Task: estimate the PBE result for a sheet of niobium(IV) selenide (on the lattice of MoSe2).
Answer: calculated band-gap energy 0.00 eV

Q: What does GW (G0W0 from PBEsol) give for GaAlBN$_{3}$ (P3m1) (at 4 GPa)?
A: The calculated band-gap energy is 4.19 eV.

Q: What does PBEsol give for Ta$_{2}$S$_{5}$ (C2/m) (at 2 GPa)?
A: The calculated band-gap energy is 0.00 eV.

Q: What does r²SCAN give for SbVP2Br2 (P-6m2)?
A: The calculated band-gap energy is 0.00 eV.

Q: What does PBE0 give for AlVO4 (P-421m) (at 16 GPa)?
A: The calculated band-gap energy is 2.82 eV.

Q: What does PBE0 give for Sn$_{2}$Ge$_{3}$Si$_{3}$ (Cm) (+0.8% uniaxial strain along [001])?
A: The calculated band-gap energy is 0.00 eV.

Task: estimate the PBE result for InAlS$_{3}$ (P6$_{3}$/mmc).
Answer: calculated band-gap energy 1.21 eV

Task: estimate the LDA result for Co$_{3}$Ni$_{5}$Si$_{8}$ (Pm).
Answer: calculated band-gap energy 0.00 eV

Task: estimate the HSE06 result for KScSiO$_{4}$ (P6$_{3}$).
Answer: calculated band-gap energy 5.87 eV

Q: What does PBE give for CsKCl$_{2}$ (R-3m)?
A: The calculated band-gap energy is 5.08 eV.

Q: What does PBEsol give for Sr$_{2}$ZrPbO$_{6}$ (Amm2)?
A: The calculated band-gap energy is 0.91 eV.

Q: What does revPBE give for Ca2Ta2O7 (Fd-3m) (+1.5% biaxial strain in the (111) plane)?
A: The calculated band-gap energy is 2.42 eV.

Task: estimate the SCAN result for HfZrSi$_{2}$O$_{8}$ (C222).
Answer: calculated band-gap energy 4.08 eV

Q: What does PBEsol give for Al$_{3}$PAs$_{2}$ (P6$_{3}$mc) (on the lattice of Ga3PAs2)?
A: The calculated band-gap energy is 1.52 eV.

Q: What does LDA give for Al$_{6}$MoO$_{12}$ (R-3) (+2.25% shear strain between [11-20] and [1-100])?
A: The calculated band-gap energy is 2.40 eV.

Task: estimate the r²SCAN result for YAlO3 (R-3c).
Answer: calculated band-gap energy 5.73 eV

Task: estimate the rSCAN result for RuScLa₂O₆ (Fm3̄m).
Answer: calculated band-gap energy 0.00 eV

Q: What does PBEsol give for Sc4Co7Ge6 (Im-3m) (+1.6% uniaxial strain along [111])?
A: The calculated band-gap energy is 0.00 eV.

Q: What does HSE06@PBE give for bismuthyl fluoride (Fddd)?
A: The calculated band-gap energy is 4.23 eV.
In experiments on BiOF (P4/nmm), the band gap is 3.6 eV (approximate value).

Task: estimate the HSE06@PBE result for LiAlSn2O6 (R3) (+2.4% biaxial strain in the (0001) plane, other dimensions held).
Answer: calculated band-gap energy 3.80 eV

Task: estimate the rev-vdW-DF2 result for AlB$_{4}$N$_{5}$ (Cm) (at 8 GPa).
Answer: calculated band-gap energy 1.76 eV

Q: What does PBE give for a sheet of HfZrAs$_{2}$I$_{2}$?
A: The calculated band-gap energy is 0.88 eV.

Q: What does PBEsol give for Ge3Si3C (Cm) (+1% uniaxial strain along [001])?
A: The calculated band-gap energy is 0.00 eV.

Task: estimate the GW (G0W0 from PBE) result for CsLiSnN$_{2}$ (P-4m2) (+1% biaxial strain in the (001) plane).
Answer: calculated band-gap energy 1.02 eV